## La5P4Sb (C2/m), (100) surface, 12.4 Å film
vdW-DF-cx results
N(E) within ~0.2 eV of EF: 0.254 states/eV per atom

## Zr3HfTi2Ge2P (Amm2)
PET-OMAD-S (machine-learned potential) results
compression modulus: 130 GPa

## Ca3UO6 (R-3), neutral H interstitial, 40-atom cell, from the pure elements
HSE06 results
remark: doubtful: it includes the strain energy of another functional's geometry
E_f: 0.18 eV

## Y4ScSe4 (I4/m), (110) surface, 18.5 Å film
HSE06 results
remark: doubtful: it includes the strain energy of another functional's geometry
γ_surf: 0.75 J m-2

## Co2Ga2Sn (P-3m1, no. 164), neutral cobalt vacancy (V(Co)), 30-atom supercell, referenced to the pure elements
MACE-MPA-0 (machine-learned potential) results
E_f: 0.21 eV

## GaAl2Se3 (C2/m, no. 12)
GGA-PBEsol results
remark: doubtful: it includes the strain energy of another functional's geometry
formation energy: -0.63 eV per atom

## CaPt4Al6 (P-6m2, no. 187), neutral aluminum-on-calcium antisite defect (Al(Ca)), 66-atom supercell, referenced to the pure elements
GGA-PBEsol results
E_f: 2.56 eV

## Ti3Co2Al3 (P-62m, no. 189), neutral titanium-on-aluminum antisite defect (Ti(Al)), 24-atom simulation cell
GGA-PBEsol results
N(E) within ~0.4 eV of EF: 0.808 states/eV per atom

## ZrTi3Cu2Au6 (I4mm, no. 107)
GGA-PBEsol results
calculated bandgap: 0.00 eV

## (110)-oriented NaAuC2 surface (P4/mmm, no. 123), film 7.9 angstroms in thickness
PBEsol+D3 results
calculated minimum direct energy gap: 1.777 eV

## B8N3P4As (Pmm2, no. 25)
GFN1-xTB (tight binding) results
Voigt–Reuss–Hill shear modulus: 157.9 GPa
E_Hill: 377.1 GPa
ν_VRH: 0.194
calculated Vickers hardness (empirical relation): 23.84 GPa

## HfSeTe (P-3m1, no. 164)
r2SCAN+D3(BJ) results
a-axis length: 3.858 Å
cell length c: 13.00 Å
D_calc: 7.631 g/cm^3
mean distance to the closest neighbouring atom: 2.734 Å
mean layer spacing: 6.500 Å